## rutile tin(IV) oxide, N_O–Zn_Sn complex, 0 charge state, S = 1/2, symmetry close to C1
PBEsol on HSE06 geometries results
N↑ − N↓ summed over all N atoms: 0.61 electrons
N↑ − N↓ summed over all O atoms: 0.35 electrons
N↑ − N↓ summed over all Sn atoms: 0.01 electrons
N↑ − N↓ summed over all Zn atoms: 0.03 electrons